When the dication [Pb(NH$_3$)$_6$]²⁺ in water (pentagonal pyramidal, singlet) is calculated with B3LYP-D4/C-PCM with 12 explicit outer waters (remark: a species often fell apart among outer waters), the average Pb–NH3 bond length is 2.711 Å, the H-bond count with outer waters (solute as donor) is 4 and the no. of H-bonds accepted from outer H₂O is 0.00.
We ran B3LYP-D4/C-PCM with 12 explicit outer waters on the dication [Pb(NH$_3$)$_4$(H$_2$O)]²⁺ in water (roughly square pyramidal, singlet) and found that its average Pb–NH3 bond length is 2.572 Å, its ⟨r(Pb–OH2)⟩ is 2.878 Å, its H-bond count with outer waters (solute as donor) is 7 and its no. of H-bonds accepted from outer H₂O is 1.